Computed values

| crystal | space group | system | functional | remark | result |
|---|---|---|---|---|---|
| trigonal WMoSe3Te | P-3m1 | bismuth replacing tellurium, 1 of 8 replaced | vdW-DF-cx | doubtful: it includes the strain energy of another functional's geometry | energy of substitution 1.5 eV |
| rhombohedral Sn3P4(11-20) | R-3m | 8.2 Å thin film | hybrid DFT (HSE06) | doubtful: it includes the strain energy of another functional's geometry | surface energy σ 0.4 J/m² |
| CoAs2O6 | P-31m | (10-11) surface, 6.1 Å film | DFT (r2SCAN) | not the ground state | maximum local spin moment 2.623 μ_B |
| BeP2 | C2/c | (001) surface, 11.2 Å film | DFT-PBEsol | - | surface energy σ 1.5 J/m² |
| cubic CaInF6(001) | Fm-3m | 8.6 Å thin film | DFT (r2SCAN) | - | density of electronic states g(E) within roughly 0.2 eV on either side of the Fermi level 2.329 states/eV per atom |
| tetragonal Gd2CoAl4Ge2(101) | I4/mmm | 8.0 Å thin film | DFT-PBEsol | - | ⟨dNN⟩ 2.571 Å; slab thickness between the outermost nuclei 7.161 Å; closest atom–atom distance 2.331 Å |
| calcium digermanide | - | slab cut parallel to the (11-20) plane, thickness ≈ 10 Å, Ba substituted for the outermost Ca | DFT (r2SCAN) | - | work function φ 2.4 eV |
| orthorhombic TaNbRu | Fmm2 | - | DFT (LDA) | doubtful: the average over energy may be far from the value at the Fermi level itself, and can even change the other way | density of electronic states g(E) within roughly 0.4 eV on either side of the Fermi level 0.833 states/eV per atom |
| monoclinic Mg3Cd2Zn3Se8 | Pm | - | GW (G0W0 from r2SCAN) | - | computed widest band gap in the vicinity of the Fermi level 2.578 eV; computed energy gap between occupied and unoccupied states 2.578 eV |
| rhombohedral barium hexafluorosilicate(11-20) | R-3m | 14.4 Å thin film | HSEsol+SOC | doubtful: it includes the strain energy of another functional's geometry | surface energy σ 0.3 J/m² |
| tetragonal Sc2SnO2 | I4/mmm | - | rVV10 | - | single-crystal elastic constant C33 108.2 GPa; single-crystal elastic constant C44 9.90 GPa; Voigt-Reuss-Hill Poisson ratio ν_VRH 0.329 |
| trigonal molybdenum mononitride | P3m1 | gallium replacing molybdenum, 1 of 18 replaced | SG4 | - | density of electronic states g(E) within roughly 0.4 eV on either side of the Fermi level 0.535 states/eV per atom |
| tetragonal RuPtNi2Al4 | P4mm | neutral ruthenium vacancy, 32-atom cell, μi = μi(pure element) | r2SCAN+rVV10 | - | E_f 2.1 eV |
| tetragonal La2Ni4SbAs3 | P-4m2 | lead replacing antimony, 1 of 4 replaced | DFT-PBEsol | - | density of electronic states g(E) within roughly 0.4 eV on either side of the Fermi level 0.550 states/eV per atom |
| monoclinic Fe5Co3B8 | Cm | palladium replacing cobalt (site 1 of 2), 1 of 6 replaced | DFT-PBEsol | - | energy of substitution 1.3 eV |
| monoclinic ordered PtSe1.5Te0.5 | P2/m | - | DFT (r2SCAN) | - | computed electronic band gap 0.0 eV |
| orthorhombic Sn2SiGe3 | Pmm2 | nitrogen replacing germanium (next to 2 Ge and 2 Si), 1 of 12 replaced | DFT (r2SCAN) | doubtful | energy of substitution 1.8 eV |
| hexagonal Sc3PtZn3Si2 | P-62m | - | DFT-PBEsol | without LO-TO splitting | ω_max(Γ) 326 cm^-1 |
| rhombohedral Ta4Mo3 | R3m | - | DFT-PBEsol | - | density of electronic states g(E) within roughly 0.2 eV on either side of the Fermi level 0.795 states/eV per atom; Voigt–Reuss–Hill shear modulus 73.52 GPa; VRH-averaged elastic modulus E 200.0 GPa; single-crystal elastic constant C11 326.0 GPa; single-crystal elastic constant C12 196.5 GPa; single-crystal elastic constant C13 189.1 GPa |
| trigonal TiSn2S6 | P-31m | - | r2SCAN+D3(BJ) | - | ΔHf -0.8 eV/atom |
| TaFe2Sn | Fm-3m | neutral Sn vacancy, 32-atom cell, from the pure elements | DFT-PBEsol | not the ground state | E_f 2.9 eV |
| La2Zr2GeO9 | C2/m | P substituting for O (site 3 of 7), 1 in 18 | TASK | - | net μ_spin per cell 1 μ_B; maximum local spin moment 0.389 μ_B |
| Sc4SbBi3 | P2/c | - | TM | doubtful: it includes the strain energy of another functional's geometry | ΔHf -0.8 eV/atom |
| monoclinic titanium monosilicide | C2/c | - | hybrid DFT (HSE06) | - | bulk modulus 162 GPa |
| SrInN | - | (100) film, about 10 Å thick (on the ordered crystal's own axes), with Ag for the outermost In | MS0 | - | density of electronic states g(E) within roughly 0.2 eV on either side of the Fermi level 0.676 states/eV per atom |
| orthorhombic Ga2Al2AsSb3 | Pmm2 | neutral antimony on the arsenic site, cell size N_atoms = 32 | CAM-B3LYP | - | computed widest band gap in the vicinity of the Fermi level 3.193 eV; computed energy gap between occupied and unoccupied states 3.193 eV |
| monoclinic CaCr2Se4 | P2/m | neutral selenium vacancy (3-fold site), cell size N_atoms = 28 | DFT (r2SCAN) | - | average outward relaxation of the first-neighbor shell around the defect 0.082 Å; largest displacement of a host atom 0.167 Å |
| tetragonal Y4BiTe3(100) | I4/mmm | 9.2 Å thin film | DFT-PBEsol | - | surface energy σ 0.5 J/m² |
| KTiS2 | R3m | (11-20) surface, 7.1 Å film | hybrid DFT (HSE06) | - | computed electronic band gap 1.0 eV |
| Hf2Ti2Se5Te3 | Pm | sheet, 2 layers | optPBE-vdW | - | work function φ 5.2 eV |
| triclinic RbBr2Cl | P-1 | - | LC-ωPBE | doubtful: the step to a band edge, which was taken from another method's bands, may not hold here | computed widest band gap in the vicinity of the Fermi level 8.143 eV; computed energy gap between occupied and unoccupied states 8.143 eV |
| ZrMo2N3 | P63/mcm | neutral Mo vacancy, 36-atom cell | SCAN+rVV10 | - | density of electronic states g(E) within roughly 0.4 eV on either side of the Fermi level 0.377 states/eV per atom |